Crystal; Space group; Case; Method; Lowest optical phonon frequency at Γ (imaginary shown as negative) [1/cm]
Ag2CdVTe4; #121; -1.5% uniaxial strain along [001]; SevenNet-0 (machine-learned potential); 26.65
BaCa2S3; #71; -; LDA; 90.39
Mg3MoP4; Pmn21; -1% uniaxial strain along [100]; PET-OMAD-S (machine-learned potential); 47.35
Mn2Fe2PdNi; #10; -; HSE06; 77.21